Calculated properties

Pt$_2$TiSn (space group Cmcm) by r²SCAN → volume 17.5 Å³/atom